First-principles data

Q: What does RPBE//rev-vdW-DF2 give for the reaction SiH3CH3* → CH3* + SiH3* on Si-terminated Mo3Si(110) precovered with 3.7 N(CH3)2 per nm² (1.35 nm² cell) (remark: the layer rearranges into a higher form than its reference, and a lower one may exist; the search may have missed a lower arrangement of the layer)?
A: The forward activation barrier from the adsorbed reactant is 1.77 eV, the E<sub>a</sub>,rev (from separately adsorbed products) is 0.35 eV, the transition-state energy referenced to the vapour-phase reactant is 1.40 eV and the ΔE<sub>TS</sub> relative to the clean surface (gas-phase reference for both) is 1.16 eV.

Q: What does HSE give for Hf on Si's site next to interstitial F in alpha-quartz SiO2 (space group P3221) (net spin 0 μB at charge +1 and 1 μB at charge 0, in a metastable form at charge 0) (remark: it has rearranged away from the named sites; the same atoms are lower as another defect; the carrier changes its orbital on the way; one vibration describes it poorly; such barriers missed their lab check, and real ones can be far lower)?
A: The classical barrier for hole capture at charge state 0 (configuration-coordinate diagram) is 1.12 eV.